{"compound": "fluorinated In2O3(111) surface of the bixbyite phase at a F coverage of 3.4 nm⁻²", "system": "reaction In* + 3 F* + 2 CH3COOH(g) → In vacancy + InF(CH3COO)2(g) + 2 HF(g) at a top In atom (originally bonded to 3 O and 3 F), surface area of 1.78 nm² per cell", "method": "r2SCAN+rVV10", "remark": "this method missed its lab check on which materials etch", "net reaction energy per atom removed [eV]": 5.44}